DFT results

GGA-PBEsol predicts that the band of the O-H stretch of weakly hydrogen-bonded OH bonded to Si (the lower in wavenumber of 2 such; one mode per cell) at the reacting site before the step O-H* + Si(nPr)Cl3 → O-SiCl3* + C3H8 on α-cristobalite SiO2(101) surface with 4.9 single silanol groups per nm² (1.6 nm² per periodic cell) (remark: not checked against measurements) has an out-of-plane IR intensity per cell of 15 km/mol.